Calculated properties

Q: What does DFT (r2SCAN) give for a ScAgGa(100) slab (Immm) (4.5 Å slab)?
A: The density of states within about 0.2 eV of the Fermi level is 0.888 states/eV per atom.

Task: estimate the DFT-PBEsol result for an Ir3Co(11-20) slab (P-6m2) (8.1 Å slab).
Answer: density of states within about 0.2 eV of the Fermi level 1.405 states/eV per atom, spin polarisation near the Fermi level -17.07 % and largest spin moment on one atom 1.830 μB

Task: estimate the DFT (LDA) result for the (110) surface of Zr2Ti3Ni2 (C2/m) (14.3 Å film).
Answer: density of states within about 0.2 eV of the Fermi level 1.312 states/eV per atom

Task: estimate the r2SCAN+rVV10 result for a L10 PtHg(110) slab (12.6 Å slab) (remark: doubtful).
Answer: density of states within about 0.2 eV of the Fermi level 0.339 states/eV per atom

Q: What does r2SCAN+SOC give for a LaAg2Sn(11-20) slab (P6_3/mmc) (11.9 Å slab)?
A: The density of states within about 0.2 eV of the Fermi level is 0.632 states/eV per atom.

Q: What does HSEsol give for the (11-20) surface of Au3Zn (P-6m2) (5.8 Å film) (remark: doubtful)?
A: The density of states within about 0.2 eV of the Fermi level is 0.346 states/eV per atom.

Q: What does DFT (LDA) give for a MnAu2Ga(110) slab (Fm-3m) (6.7 Å slab)?
A: The density of states within about 0.2 eV of the Fermi level is 0.489 states/eV per atom, the spin polarisation near the Fermi level is -25.68 % and the largest spin moment on one atom is 3.948 μB.

Q: What does mBEEF give for the (010) surface of Y2GeAs (Cmcm) (11.1 Å film)?
A: The density of states within about 0.2 eV of the Fermi level is 0.384 states/eV per atom.